{"formula": "Ge4SSe2Te", "sg": "Pm", "case": "Pm order with 67% unlike pairs", "xc": "PBE", "remark": "doubtful: it includes the strain energy of another functional's geometry", "energy relative to the Pm ordering with 22% unlike pairs [meV atom⁻¹]": 1.186}
{"formula": "Ge4S2SeTe", "sg": "#6", "case": "67% unlike-species pairs, Pm ordering", "xc": "r2SCAN", "remark": "doubtful: it includes the strain energy of another functional's geometry", "energy relative to the Pm ordering with 22% unlike pairs [meV atom⁻¹]": -0.499}